DFT results

crystal & symmetry & theory & atomic volume [Å³ per atom] \\
\hline
SrCoCO2 & P4/mmm, tetragonal & PET-OMat-S (machine-learned potential) & 12.0 \\